Calculated properties

[PBEsol+DMFT] (10-10)-oriented TiMnGaC surface in P63mc, hexagonal, 5.1-Å-thick slab: maximum PM-phase persistent d-shell moment = 1.563 μ_B, max. instantaneous d moment = 2.465 μ_B, quasiparticle mass enhancement = 2.249
[PBEsol+DMFT] Ca2LaRuO6 in Pc (remark: not the ground state): maximum PM-phase persistent d-shell moment = 2.401 μ_B, max. instantaneous d moment = 2.706 μ_B